Computed values

[r2SCAN] BaO₇P₂Pb (Pnma): hydrostatic pressure coefficient of the energy gap = 50.2 meV/GPa, calculated derivative of the band gap with respect to ln V = -3.13 eV, calculated dE_g^dir/d ln V = -3.64 eV, K = 62.2 GPa